{"compound": "bare Pt(110)", "system": "recoil ejection of Pt from the surface, kick along the outward normal to the Pt atom, which has 7 Pt-Pt bonds to the surface and is outermost, 0.87 nm² cell at 0 K, one trajectory after a recoil of 6.973 eV", "method": "r²SCAN molecular dynamics", "magnetic moment within the Pt's atomic spheres (at 236.06 fs) [μB]": 1.46, "magnetic moment within the Pt's atomic spheres (at 314.06 fs) [μB]": 1.47}